First-principles data

| Crystal | Space group | Case | Method | Result |
|---|---|---|---|---|
| TaW3S8 | Pmm2 | - | r2SCAN+D3(BJ) | longest distance from W to its first shell of neighbours 2.414 Å |
| WFe | Cmmm | (001) in-plane biaxial strain of -2.4% | PBEsol | longest distance from W to its first shell of neighbours 3.054 Å; strain normal to the (001) plane 2.131 % |